The recoil ejection of Cl from the surface of Si(100)(2×1) with H–Si–Si–H dimers after replacement of H by Cl to a coverage of 3.4 × 10¹⁴ atoms/cm² (T = 0 K, cell area A = 1.18 nm², outward recoil ⊥ surface, outermost Cl bound to 1 surface Si) was studied in RPBE on r²SCAN geometries (remark: the same calculation in r2SCAN missed its lab check on differences between elements' cohesive energies), where its unrelaxed removal energy of neutral Cl (all atoms fixed) equals 3.87 eV.